Within HSE06, substitutional lutetium on the yttrium site (13-fold site) in Y₄Rh₃Au in P4/mmm (1 in 16) (remark: doubtful: it includes the strain energy of another functional's geometry) is found to have a substitution energy of -0.1 eV.
Br substituting for Cl in LiH2OCl in Pmma (1 in 8) was studied in HSE06, where its substitution energy equals 0.4 eV.
Within r2SCAN+D3(BJ), substitutional arsenic on the germanium site (site 2 of 7) in SnGe₁₁ in R3 (1 in 44) is found to have a substitution energy of 0.6 eV.
Substitutional sulfur on the chlorine site in K₂MnCl₆ in Fm3̄m (1 in 24) was studied in PBEsol, where its substitution energy equals 2.4 eV.
Within PET-OMat-S (machine-learned potential), substitutional bismuth on the tellurium site (next to 2 Ac, 3 Na and 1 Sb) in Na₂AcSbTe₄ in P2/m (1 in 16) is found to have a substitution energy of 2.1 eV.
Within HSE06, substitutional silicon on the bismuth site in La₃CoBi in R3̄m (1 in 7) (remark: doubtful: it includes the strain energy of another functional's geometry) is found to have a substitution energy of 1.5 eV.
Substitutional phosphorus on the sulfur site in Pd₃S in Cmcm (1 in 8) was studied in PET-OMAD-S (machine-learned potential), where its substitution energy equals -0.5 eV.
Within rMS-RPBEl, substitutional arsenic on the silicon site in Pt₅AgSi in P4/mmm (1 in 4) (remark: doubtful: it includes the strain energy of another functional's geometry) is found to have a substitution energy of 1.4 eV.
Within r2SCAN, Co substituting for Au in CaPdAuAg in I-4m2 (1 in 8) is found to have a substitution energy of 1.9 eV.
Within SevenNet-l3i5 (machine-learned potential), substitutional gold on the niobium site (site 2 of 2) in NbIr in Pmma (1 in 12) is found to have a substitution energy of 0.9 eV.
Within r2SCAN+rVV10+SOC, substitutional copper on the cadmium site in CdHg₃STe₃ in R3m (1 in 4) (remark: doubtful: it includes the strain energy of another functional's geometry) is found to have a substitution energy of 1.0 eV.
Substitutional magnesium on the iron site in RbFeS₂ in Immm (1 in 8) was studied in HSE06 (remark: doubtful: it includes the strain energy of another functional's geometry), where its substitution energy equals 0.3 eV.
Substitutional lead on the indium site (4-fold site) in InBr₂ in Pnna (1 in 16) was studied in TM (remark: doubtful: it includes the strain energy of another functional's geometry), where its substitution energy equals 1.1 eV.
Within PET-OMAD-S (machine-learned potential), substitutional hafnium on the titanium site in TiPd₂ in I4/mmm (1 in 9) is found to have a substitution energy of -0.4 eV.
Substitutional oxygen on the sulfur site in AuGaS₂ in R3̄m (1 in 14) was studied in HSE06, where its substitution energy equals -0.6 eV.
Within HSE06, substitutional calcium on the strontium site in BaSrAl₄ in F4̄3m (1 in 4) is found to have a substitution energy of 0.0 eV.
Within HSE06, Fe substituting for Mo (next to 6 Al and 8 Mo) in Mo4Al3 in I4/mmm (1 in 20) is found to have a substitution energy of 2.0 eV.
Within r2SCAN, In substituting for Ta in Ta2Co in I4/mcm (1 in 16) is found to have a substitution energy of 1.0 eV.
Substitutional selenium on the sulfur site in Ag₂HgGeS₄ in I4̄2m (1 in 16) was studied in HSE06 (remark: doubtful: it includes the strain energy of another functional's geometry), where its substitution energy equals 0.1 eV.
Substitutional mercury on the gallium site in AgGaTe₂ in I4̄2d (1 in 8) was studied in PET-OMAD-S+D3(BJ) (machine-learned potential), where its substitution energy equals 0.8 eV.
Within SevenNet-0 (machine-learned potential), substitutional phosphorus on the bismuth site (3-fold site) in laitakarite (Bi₄Se₃) in R3̄m (1 in 16) (remark: doubtful: it includes the strain energy of another functional's geometry) is found to have a substitution energy of 0.8 eV.
Substitutional chromium on the germanium site in Zr₃GeO₈ in I4̄2m (1 in 4) was studied in r2SCAN, where its substitution energy equals -0.3 eV.
Within PET-OMat-S (machine-learned potential), substitutional indium on the titanium site (site 1 of 2) in HfTi₂SiC₄ in P3m1 (1 in 8) is found to have a substitution energy of 3.3 eV.
Within PBEsol, substitutional silicon on the platinum site in L12 MnPt₃ (1 in 24) is found to have a substitution energy of -1.0 eV.
Within PBEsol, substitutional bromine on the oxygen site (3-fold site) in Pb₃O₄ in Pbam (1 in 16) is found to have a substitution energy of 2.0 eV.
Within HSE06, Cu substituting for Ni (next to 4 Mo and 8 Pt) in MoPt4Ni3 in C2/m (1 in 12) (remark: doubtful: it includes the strain energy of another functional's geometry) is found to have a substitution energy of 0.4 eV.
Within rev-vdW-DF2, Si substituting for Al in Pt3Al in Pm-3m (1 in 8) (remark: doubtful: it includes the strain energy of another functional's geometry) is found to have a substitution energy of 1.3 eV.
Bi substituting for Te in FrKAg2Te2 in P-3m1 (1 in 8) was studied in SCAN (remark: doubtful: it includes the strain energy of another functional's geometry), where its substitution energy equals 1.8 eV.
Within r2SCAN+rVV10, Pt substituting for Fe in fcc Fe in Fm-3m (1 in 27) is found to have a substitution energy of -0.8 eV.
Within r2SCAN+rVV10, Mg substituting for In in Ca5In in P4/mmm (1 in 4) is found to have a substitution energy of 1.0 eV.
In substituting for Sn in VSnO2 in R-3m (1 in 7) was studied in HSE06 (remark: doubtful: the cell isn't fully relaxed), where its substitution energy equals -0.6 eV.
Within r2SCAN, Zr substituting for La in LaCoIn5 in P4/mmm (1 in 4) is found to have a substitution energy of 1.2 eV.